Calculated properties

We ran r2SCAN on an In atom (bonded to 5 O at 2.05 to 2.21 Å) in non-crystalline InGaZnO4 (melt-quench model no. 4, without defects) (remark: such values missed their lab check, which had only other elements; a learned potential made the glass) and found that its ¹¹⁵In nuclear quadrupole coupling constant (C_Q) is 228 MHz and its quadrupole asymmetry parameter η is 0.45.